DFT results

Crystal  Symmetry  observed  Functional  Bulk modulus [GPa]
sodium orthoplumbate  P-1  -  DFT-r2SCAN  50
wurtzite lithium bromide  -  LiBr (Fm-3m): bulk modulus 23.8 GPa  r2SCAN+rVV10  22
Hf2BiN  P6_3/mmc  -  DFT-r2SCAN  148
BaMgSi  P4/nmm  -  DFT-r2SCAN  36